Computed values

monoclinic O4 Sn1 Zr1(010) surface in P2/c / r2SCAN+rVV10 / surface energy per unit area: 1.66 J m⁻²
Ca2Pd2Bi in Fdd2, (100) surface / r2SCAN / surface energy per unit area: 0.66 J m⁻²